DFT results

When a Se dopant on an O site in ZnO (charge +1, spin 1/2, about C1 symmetry, nucleus: O with 4 Zn at 1.95 to 1.99 Å, 3.27 Å from the atom with the most spin) is calculated with hybrid DFT (HSE06), the Fermi contact hyperfine coupling a_iso of ¹⁷O is -13.2 MHz, the anisotropic part b of the ¹⁷O hyperfine interaction (A∥ = a_iso + 2b) is -11.1 MHz, the ¹⁷O NQCC is 0.74 MHz, the η is 0.76, the local spin population from Voronoi analysis is 0.066 electrons and the N_s↑ − N_s↓ in the atom's PAW sphere is 0.002 electrons. We ran r2SCAN on HSE06 geometries on an O dopant on a C site neighboring a missing Si atom in 4H-SiC (4H polytype, charge -1, spin 1/2, on the hexagonal site of C and the quasi-cubic site of Si, about C1 symmetry, nucleus: O with 3 Si at 1.83 Å, part of the defect, 3.52 Å from the atom with the most spin) (remark: in a test radical the isotropic part was over 25% off the all-electron value) and found that its Fermi contact hyperfine coupling a_iso of ¹⁷O is -0.43 MHz and its anisotropic part b of the ¹⁷O hyperfine interaction (A∥ = a_iso + 2b) is -0.50 MHz. We ran DD-PBE0 on HSE06 geometries on a N-on-O antisite defect neighboring H at an interstitial site in sinoite (Si₂N₂O) (charge -1, spin 1/2, about Cs symmetry, nucleus: O with 2 Si at 1.62 Å, 3.44 Å from the atom with the most spin) (remark: this charge is never the stable one) and found that its Fermi contact hyperfine coupling a_iso of ¹⁷O is -28.2 MHz, its anisotropic part b of the ¹⁷O hyperfine interaction (A∥ = a_iso + 2b) is -4.03 MHz, its ¹⁷O NQCC is -5.39 MHz and its local spin population from Voronoi analysis is 0.070 electrons. When a N dopant on an O site neighboring a N dopant on an O site in α-quartz SiO₂ [P3₂21, trigonal] (charge -1, spin 1/2, about C1 symmetry, nucleus: O with 2 Si at 1.60 to 1.63 Å, 2.68 Å from the atom with the most spin) is calculated with r2SCAN on HSE06 geometries (remark: HSE06, which gave the structure, may spread the hole too far; in a test radical the isotropic part was over 25% off the all-electron value), the Fermi contact hyperfine coupling a_iso of ¹⁷O is -13.4 MHz and the anisotropic part b of the ¹⁷O hyperfine interaction (A∥ = a_iso + 2b) is -4.24 MHz. When C on O's site next to N on O's site in monoclinic HfO2 [P21/c] (charge 0, spin 1/2, on the O site with 4 Hf at a mean 2.20 Å and the O site with 3 Hf at a mean 2.08 Å, about C1 symmetry, nucleus: O with 3 Hf at 2.02 to 2.14 Å, 3.1 Å from the atom with the most spin) is calculated with hybrid DFT (HSE06) (remark: this charge is never the stable one), the Fermi contact hyperfine coupling a_iso of ¹⁷O is -4.09 MHz, the anisotropic part b of the ¹⁷O hyperfine interaction (A∥ = a_iso + 2b) is -1.77 MHz, the ¹⁷O NQCC is -0.85 MHz, the η is 0.56, the local spin population from Voronoi analysis is 0.016 electrons and the N_s↑ − N_s↓ in the atom's PAW sphere is 0.001 electrons. We ran PBEsol on HSE06 geometries on a vacancy of Si in HfSiO4 [I41/amd] (charge +1, spin 3/2, about Cs symmetry, nucleus: O with 1 O at 1.31 Å and 2 Hf at 2.15 to 2.79 Å, 5.59 Å from the atom with the most spin) (remark: this charge is never the stable one; a lower, rearranged state exists; the state is in doubt; the ground state is unsure) and found that its Fermi contact hyperfine coupling a_iso of ¹⁷O is -6.39 MHz, its anisotropic part b of the ¹⁷O hyperfine interaction (A∥ = a_iso + 2b) is -26.1 MHz, its ¹⁷O NQCC is -13.2 MHz and its local spin population from Voronoi analysis is 0.456 electrons. We ran PBEsol on HSE06 geometries on a Si dopant on a Sn site in rutile SnO₂ [P4₂/mnm, tetragonal] (charge +1, spin 1/2, about C2v symmetry, nucleus: O with 1 Si at 1.82 Å and 2 Sn at 2.12 to 2.14 Å, 2.64 Å from the atom with the most spin, mean of 4 alike) and found that its Fermi contact hyperfine coupling a_iso of ¹⁷O is -2.13 MHz, its anisotropic part b of the ¹⁷O hyperfine interaction (A∥ = a_iso + 2b) is -8.77 MHz, its ¹⁷O NQCC is 5.48 MHz and its local spin population from Voronoi analysis is 0.054 electrons. When a missing Al atom in α-Al₂O₃ (charge -2, spin 1/2, about C1 symmetry, nucleus: O with 3 Al at 1.77 to 1.84 Å, 2.7 Å from the atom with the most spin) is calculated with r2SCAN on HSE06 geometries (remark: in a test radical the isotropic part was over 25% off the all-electron value), the Fermi contact hyperfine coupling a_iso of ¹⁷O is -5.90 MHz and the anisotropic part b of the ¹⁷O hyperfine interaction (A∥ = a_iso + 2b) is -6.21 MHz. When a vacancy of O in HfZrO4 [Pc] (polar orthorhombic phase, Hf and Zr in alternate (001) planes, charge -1, spin 1/2, on the O site with 2 Hf and 2 Zr at a mean 2.19 Å, about C1 symmetry, nucleus: O with 2 Zr at 2.01 to 2.22 Å and 1 Hf at 2.08 Å, 2.22 Å from the atom with the most spin) is calculated with PBEsol on HSE06 geometries, the Fermi contact hyperfine coupling a_iso of ¹⁷O is -7.52 MHz, the anisotropic part b of the ¹⁷O hyperfine interaction (A∥ = a_iso + 2b) is -2.80 MHz, the ¹⁷O NQCC is 1.37 MHz and the local spin population from Voronoi analysis is 0.045 electrons. When a Cu dopant on a Zr site in monoclinic ZrO₂ [P2₁/c, monoclinic] (charge -2, spin 1/2, about C1 symmetry, nucleus: O with 1 Cu at 1.94 Å and 2 Zr at 2.01 to 2.11 Å, 1.94 Å from the atom with the most spin) is calculated with hybrid DFT (HSE06), the Fermi contact hyperfine coupling a_iso of ¹⁷O is -45.1 MHz, the anisotropic part b of the ¹⁷O hyperfine interaction (A∥ = a_iso + 2b) is -11.3 MHz, the ¹⁷O NQCC is -2.14 MHz, the η is 0.30, the local spin population from Voronoi analysis is 0.065 electrons and the N_s↑ − N_s↓ in the atom's PAW sphere is 0.005 electrons. When Mg on Zn's site next to interstitial F in InGaZnO4 [P2/m] (Ga and Zn ordered in rows, charge 0, spin 1/2, about C1 symmetry, nucleus: O with 1 Ga at 1.88 Å and 2 Zn at 1.97 to 2.02 Å, 2.27 Å from the atom with the most spin) is calculated with r2SCAN on HSE06 geometries (remark: a lower, rearranged state exists; in a test radical the isotropic part was over 25% off the all-electron value), the Fermi contact hyperfine coupling a_iso of ¹⁷O is -84.0 MHz and the anisotropic part b of the ¹⁷O hyperfine interaction (A∥ = a_iso + 2b) is -53.2 MHz. We ran hybrid DFT (HSE06) on a vacancy of Ti in anatase TiO2 [I41/amd] (charge -1, spin 1/2, about Cs symmetry, nucleus: O with 2 Ti at 1.79 to 1.82 Å, 2.62 Å from the atom with the most spin, mean of 2 alike) (remark: this charge is never the stable one; the state is in doubt) and found that its Fermi contact hyperfine coupling a_iso of ¹⁷O is -5.08 MHz, its anisotropic part b of the ¹⁷O hyperfine interaction (A∥ = a_iso + 2b) is -1.43 MHz, its ¹⁷O NQCC is -0.76 MHz, its η is 0.53, its local spin population from Voronoi analysis is 0.007 electrons and its N_s↑ − N_s↓ in the atom's PAW sphere is 0.001 electrons. When Cu on Ti's site in tetragonal SrTiO3 [I4/mcm] (charge -2, spin 1/2, about C1 symmetry, nucleus: O with 1 Ti at 1.86 Å, 1 Cu at 1.98 Å and 4 Sr at 2.69 to 2.78 Å, 1.98 Å from the atom with the most spin, mean of 2 alike) is calculated with hybrid DFT (HSE06) (remark: some of the distortion may be the host's own), the Fermi contact hyperfine coupling a_iso of ¹⁷O is -50.3 MHz, the anisotropic part b of the ¹⁷O hyperfine interaction (A∥ = a_iso + 2b) is -9.92 MHz, the ¹⁷O NQCC is -2.22 MHz, the η is 0.07, the local spin population from Voronoi analysis is 0.056 electrons and the N_s↑ − N_s↓ in the atom's PAW sphere is 0.006 electrons. When a N dopant on an O site in cubic In₂O₃ (charge +3, spin 1, about C1 symmetry, nucleus: O with 4 In at 2.15 to 2.25 Å, 2.86 Å from the atom with the most spin) is calculated with r2SCAN on HSE06 geometries (remark: in a test radical the isotropic part was over 25% off the all-electron value), the Fermi contact hyperfine coupling a_iso of ¹⁷O is -4.23 MHz and the anisotropic part b of the ¹⁷O hyperfine interaction (A∥ = a_iso + 2b) is -2.51 MHz. We ran r2SCAN on HSE06 geometries on an oxygen divacancy in alpha-quartz GeO₂ [P3₁21, trigonal] (charge +1, spin 1/2, about C1 symmetry, nucleus: O with 2 Ge at 1.73 to 1.76 Å, 3.88 Å from the atom with the most spin) (remark: this charge is never the stable one; in a test radical the isotropic part was over 25% off the all-electron value) and found that its Fermi contact hyperfine coupling a_iso of ¹⁷O is -19.2 MHz and its anisotropic part b of the ¹⁷O hyperfine interaction (A∥ = a_iso + 2b) is -8.16 MHz. When a magnesium–oxygen divacancy in MgO (charge +1, spin 1/2, about C4v symmetry, nucleus: O with 5 Mg at 2.14 to 2.24 Å, with the most spin) is calculated with PBEsol on HSE06 geometries, the Fermi contact hyperfine coupling a_iso of ¹⁷O is -22.7 MHz, the anisotropic part b of the ¹⁷O hyperfine interaction (A∥ = a_iso + 2b) is -70.0 MHz, the ¹⁷O NQCC is -8.20 MHz and the local spin population from Voronoi analysis is 0.481 electrons. When a Co dopant on a Ga site in beta-Ga₂O₃ (charge +1, spin 1/2, on the Ga site with 6 O at a mean 2.00 Å, about Cs symmetry, nucleus: O with 1 Co at 1.84 Å and 2 Ga at 1.88 Å, 1.84 Å from the atom with the most spin) is calculated with r2SCAN on HSE06 geometries (remark: in a test radical the isotropic part was over 25% off the all-electron value), the Fermi contact hyperfine coupling a_iso of ¹⁷O is -16.8 MHz and the anisotropic part b of the ¹⁷O hyperfine interaction (A∥ = a_iso + 2b) is -21.2 MHz.